Simulation summary

r2SCAN meta-GGA run on Zn4Ga4Al3 (P-1, triclinic) finished: plasma frequency = 8.54 eV, rms Fermi velocity = 12.2 ×10⁵ m/s, resistivity times mean free path = 8.88 ×10⁻¹⁶ Ω m², lowest plasma frequency = 7.47 eV, highest plasma frequency = 10.17 eV, resistivity times mean free path along best axis = 6.65 ×10⁻¹⁶ Ω m²
r2SCAN meta-GGA run on Cu11Mg4O15 (Pm, monoclinic) finished: volume = 10.0 Å³/atom
r2SCAN+rVV10 run on C6H18Cl4P2Re (P2_1/c, monoclinic) finished: mean Bader charge (Re) = 1.57 e, mean Bader charge (C) = -0.70 e, mean Bader charge (P) = 1.84 e, mean Bader charge (H) = 0.07 e, mean Bader charge (Cl) = -0.56 e
r2SCAN shifted to the HSE06 gap run on Ba3NbF10 (Cmcm, orthorhombic) finished: refractive index at long wavelengths = 1.58, electronic permittivity = 2.48, refractive index at 589 nm = 1.59, birefringence at long wavelengths = 0.013, birefringence at 589 nm = 0.014, Abbe number = 78
r2SCAN meta-GGA run on Li4SrP2 (R-3m, rhombohedral) finished: elastic constant (C11) = 108 GPa, elastic constant (C12) = 19.3 GPa, elastic constant (C13) = 11.4 GPa, elastic constant (C33) = 99.1 GPa, elastic constant (C44) = 30.3 GPa, elastic constant (C14) = 3.7 GPa
r2SCAN meta-GGA run on CaRh2Ga2 (P4/mbm) finished: field gradient Vzz (Ca) = 6.88 ×10²¹ V/m², field gradient's asymmetry (Ca) = 0.00, quadrupole coupling size (Ca) = 6.79 MHz, highest NQR line (Ca) = 1.46 MHz, field gradient Vzz (Rh) = -8.35 ×10²¹ V/m², field gradient's asymmetry (Rh) = 0.14
r2SCAN meta-GGA run on V6Mn5Ru (Immm, orthorhombic) finished: energy of formation = -0.25 eV/atom
r2SCAN meta-GGA run on SrCa2LaCo (P4/mmm, tetragonal) finished: states at the Fermi level per eV per atom of its element (Sr 4d) = 0.48, states at the Fermi level per eV per atom of its element (Ca 3d) = 0.27, states at the Fermi level per eV per atom of its element (La 5d) = 0.66, states at the Fermi level per eV per atom of its element (La 4f) = 0.079, states at the Fermi level per eV per atom of its element (Co 3d) = 0.33